Calculated properties

crystal & system & method & remark & result \\
\hline
hydrogenated amorphous silicon carbonitride (SiCN:H) with 39% H (modelled as Si36N22C28H54) & reaction Si-N + CH3OH → Si-OCH3 + H-N of one molecule with one Si-N bond, at one 1.77 Å bond picked for a low transition state, with the attacked Si bonded to 2 N and 2 C, and the leaving N to 1 H and 2 Si at angles of 116° and 118° to the bond & r²SCAN+rVV10 & this method missed its lab check on reaction energies; the glass is a bond-switching model; the attacked bond doesn't fully break & reaction Gibbs energy at 25 °C and 1 bar partial pressure of each gas -0.16 eV; reaction Gibbs energy at 400 °C and 1 bar partial pressure of each gas 0.52 eV; reaction Gibbs energy at 900 °C and 1 bar partial pressure of each gas 1.39 eV \\
monoclinic hafnium oxide & $\mathrm{Sc_{Hf}}$–$\mathrm{C_{O}}$ pair, charge +2, at a 3-fold site of O, C1 symmetry, local vibrational mode: the 2nd highest of 2, mainly a stretch of O-C & r2SCAN meta-GGA & its lab check passed, but had no case like this; may lie within the host's longitudinal optical band & harmonic vibrational frequency 859 cm^-1; ω$_{harm}$ (¹²C → ¹³C at the defect's C) 840 cm^-1; ω$_{harm}$ (¹⁶O→¹⁸O, one O at 1.44 Å from defect C) 846 cm^-1 \\